Calculated properties

| compound | space group | case | functional | ionization potential (IP) [eV] |
|---|---|---|---|---|
| TaTiO4 | P21/c | (001)-oriented surface, film thickness 10.1 Å | HSE12s | 6.0 |
| In2AsSb | I-42d | (110)-oriented surface, film thickness 11.2 Å | MS-B86bl | 4.6 |
| CdCu2GeSeTe3 | Cm | (010)-oriented surface, film thickness 4.3 Å | N12 | 4.9 |
| GaAuZr | F-43m | (110)-oriented surface, film thickness 4.4 Å | HISS+SOC | 4.1 |
| In2B2As3Sb | Cm | (010)-oriented surface, film thickness 3.7 Å | EV93 | 4.5 |
| LuAP perovskite | - | (001)-oriented surface, film thickness 10.2 Å | DFT (PBEsol) | 6.2 |
| RbCrSe2 | R3m | (11-20) surface, 5.7 Å film | DFT (PBEsol) | 3.1 |
| MnPbAg2Cl6 | R-3 | (10-10)-oriented surface, film thickness 7.7 Å | DFT (PBEsol) | 6.0 |
| Cd2HgSSe2 | Cmc21 | (100) surface, 12.8 Å film | HISS+SOC | 6.4 |
| CsI4 | P21/c | (001) surface, 20.4 Å film | TM | 5.5 |
| NiPt2Ti3Ge3 | Imm2 | (100)-oriented surface, film thickness 8.2 Å | hybrid DFT (HSE06) | 4.3 |
| CuNaC2 | P4/mmm | (110)-oriented surface, film thickness 7.9 Å | HISS | 6.3 |
| RbMgBi | P4/nmm | (100) surface, 12.4 Å film | HISS | 3.7 |
| iridium tetrafluoride (IrF4) | Fdd2 | (010)-oriented surface, film thickness 14.3 Å | DFT (r2SCAN) | 7.4 |
| Sr2Sb2Te | - | (101)-cut slab, approximately 12 Å thick, indexed in the ordered unit cell, with Bi on the outermost Sb sites | hybrid DFT (HSE06) | 2.8 |
| Pb3MgS3Se | Cm | (010)-oriented surface, film thickness 6.1 Å | DFT-LDA | 4.9 |